TaWTcC2N [P3m1], interstitial H | DFT-r2SCAN | binding energy of one added H atom -0.36 eV | volume that one added H atom takes up 2.6 Å³ | change of the cell's net moment with one H atom added 0.00 μB
PtCu3Be4 [Im-3m], H_i defect | DFT-r2SCAN | binding energy of one added H atom -0.82 eV | volume that one added H atom takes up 3.2 Å³ | change of the cell's net moment with one H atom added 0.00 μB
lithiophilite (LMP), H_i defect | r2SCAN+U | binding energy of one added H atom -2.05 eV | volume that one added H atom takes up 2.5 Å³ | change of the cell's net moment with one H atom added 1 μB
cubic vanadium monocarbide, H_i defect | DFT-r2SCAN (remark: in a cell of 16 atoms) | binding energy of one added H atom -1.62 eV | volume that one added H atom takes up 3.3 Å³
CaInGe2Te4 [R-3m], H_i defect | DFT-r2SCAN | binding energy of one added H atom -0.55 eV | volume that one added H atom takes up 23.3 Å³ | change of the cell's net moment with one H atom added 0.00 μB
CoNi12Ga2Sb [P4/mmm], H_i defect | DFT-r2SCAN | binding energy of one added H atom 0.25 eV | volume that one added H atom takes up 1.8 Å³ | change of the cell's net moment with one H atom added 0.65 μB | net moment lost on adding one H atom -0.65 μB
Mg5InSb4 [P-3m1], H_i defect | DFT-r2SCAN (remark: in a cell of 30 atoms) | binding energy of one added H atom -0.67 eV | volume that one added H atom takes up 12.3 Å³
ReAlSi [P4/nmm], H_i defect | DFT-r2SCAN | binding energy of one added H atom -1.60 eV | volume that one added H atom takes up 3.3 Å³ | change of the cell's net moment with one H atom added 0.00 μB